rVV10 gives Se at the Br position (SeBr) (site 1 of 2) in monoclinic thallium rhenium bromide Tl₂ReBr₆ in #12 (1 of 24 replaced) (remark: not the ground state; doubtful: the moment doesn't fit the electron count, so bands are partly filled on this k-mesh) a net spin moment of the cell of 10.77 μB and a largest spin moment on one atom of 2.022 μB.
r²SCAN+D3(BJ)-ATM gives N substituting for O (site 1 of 7) in Y3TaO7 in P-1 (1 in 28) a net spin moment of the cell of 1 μB and a largest spin moment on one atom of 0.695 μB.
vdW-DF2 predicts that a neutral native Fe interstitial (Feᵢ) in trigonal RbAg₂FeV₂O₈ in #147 (calculated in a cell of 42 atoms) (remark: not the ground state) has a net spin moment of the cell of 17 μB and a largest spin moment on one atom of 3.692 μB.
PBEsol gives Ru at the In position (RuIn) in InSb-I (1 of 16 replaced) (remark: doubtful: the moment doesn't fit the electron count, so bands are partly filled on this k-mesh) a net spin moment of the cell of 0.750 μB and a largest spin moment on one atom of 0.305 μB.
r²SCAN+rVV10 gives Mn at the vanadium position (Mn_V) in orthorhombic V₂O₅ in #59 (1 of 8 replaced) a net spin moment of the cell of 2 μB and a largest spin moment on one atom of 1.640 μB.
EV93 predicts that Ge at the Te position (GeTe) in NiAs-type MgTe in #194 (dopant: Ge, 4.17%) has a net spin moment of the cell of 1.998 μB and a largest spin moment on one atom of 0.491 μB.
LDA predicts that Hg at the Al position (HgAl) in MgAl₂O₄ spinel (1 of 16 replaced) has a net spin moment of the cell of 0.998 μB and a largest spin moment on one atom of 0.206 μB.
r²SCAN predicts that Cl at the O position (Cl_O) (site 2 of 4) in pseudolyonsite (Cu₃V₂O₈) (1 of 16 replaced) (remark: not the ground state) has a net spin moment of the cell of 5 μB and a largest spin moment on one atom of 0.647 μB.